Calculated properties

PET-MAD-S 1.6 (machine-learned potential) predicts that AgHg$_2$LuS$_2$Se$_2$ (space group Cm) has a bulk modulus B of 36 GPa. GGA-PBEsol predicts that Al$_2$Ca$_2$O$_5$ (space group Fmmm) has a bulk modulus B of 141 GPa. GGA-PBEsol gives BaMgSr$_2$ (space group P4/mmm) a bulk modulus B of 13 GPa. PET-OMat-S (machine-learned potential) gives Ag$_2$AlSbTe$_4$ (space group I$\bar{4}$) (remark: doubtful: the cell is unstable against strain in DFT) a bulk modulus B of 37 GPa. PET-OMAD-S (machine-learned potential) gives Au$_2$Cu (space group I4/mmm) a bulk modulus B of 157 GPa. GGA-PBEsol predicts that Ag$_3$Pt$_5$ (space group Cmmm) has a bulk modulus B of 214 GPa. GGA-PBEsol predicts that Br$_3$CsCuFr$_3$ (space group Amm2) has a bulk modulus B of 11 GPa. r2SCAN meta-GGA predicts that GeS$_2$Se$_2$Si (space group C2) has a bulk modulus B of 25 GPa. GGA-PBEsol predicts that Hg3Se2Te (space group C2) has a bulk modulus B of 29 GPa. PET-OMat-S+D3(BJ) (machine-learned potential) gives MgSe$_2$Zn (space group Pmn2$_1$) a bulk modulus B of 40 GPa. GGA-PBEsol predicts that GaNiZr$_4$ (space group I422) has a bulk modulus B of 122 GPa. MACE-MPA-0 (machine-learned potential) gives CaCu$_2$Ga$_2$Sr (space group P$\bar{3}$m1) a bulk modulus B of 39 GPa. Stillinger-Weber (force field) predicts that Zn2Hg2SeS2Te (space group Pm) has a bulk modulus B of 70 GPa. GGA-PBEsol predicts that Co$_6$Sn$_3$TiZr$_2$ (space group Immm) has a bulk modulus B of 177 GPa. MACE-MPA-0 (machine-learned potential) gives I$_4$PbTl$_2$ (space group C2/m) a bulk modulus B of 9 GPa. GGA-PBEsol predicts that Ca3AlGa2Si2TaO14 (space group C2) has a bulk modulus B of 108 GPa. GGA-PBEsol gives LaPd4Au (space group Cmmm) a bulk modulus B of 147 GPa. MACE-MPA-0 (machine-learned potential) gives AgMg$_4$Rh (space group P4/mmm) a bulk modulus B of 62 GPa. PET-MAD-S 1.6 (machine-learned potential) predicts that F$_6$InMgTlZn (space group F$\bar{4}$3m) has a bulk modulus B of 80 GPa. SevenNet-l3i5 (machine-learned potential) gives Ba$_3$MgO (space group Pm$\bar{3}$m) a bulk modulus B of 12 GPa. GGA-PBEsol gives As$_2$NiSrV (space group I$\bar{4}$m2) a bulk modulus B of 74 GPa. MACE-MPA-0 (machine-learned potential) gives AlMg$_2$Pd$_2$ (space group Immm) a bulk modulus B of 80 GPa. PET-OMat-S (machine-learned potential) gives AlAsIn$_2$P$_2$ (space group I$\bar{4}$m2) a bulk modulus B of 62 GPa. HSE06 hybrid DFT gives CuRhSnTi (space group F$\bar{4}$3m) (remark: doubtful: the cell is unstable against strain in DFT) a bulk modulus B of 171 GPa. PET-OMat-S (machine-learned potential) gives Ba$_4$Pt (space group P2/m) a bulk modulus B of 10 GPa. GGA-PBEsol gives Ag$_2$Se (space group Cmcm) a bulk modulus B of 29 GPa. SevenNet-l3i5 (machine-learned potential) predicts that CdSe$_3$TeZn$_3$ (space group R3m) has a bulk modulus B of 51 GPa. GGA-PBEsol predicts that Ba2MgTe2Cl2 (space group I4/mmm) has a bulk modulus B of 30 GPa. PET-MAD-S 1.6 (machine-learned potential) gives C$_2$Nb$_3$P (space group P6$_3$/mmc) a bulk modulus B of 220 GPa. GGA-PBEsol gives In$_5$Ir$_4$Mg$_3$ (space group P$\bar{4}$3m) a bulk modulus B of 105 GPa. rVV10 gives MnFeSe2 (space group P-4m2) (remark: doubtful: the run may have ended in a false, metastable or unconverged electronic or spin state) a bulk modulus B of 51 GPa. PBEsol+D3 predicts that Ba2AuP (space group Fm-3m) has a bulk modulus B of 45 GPa.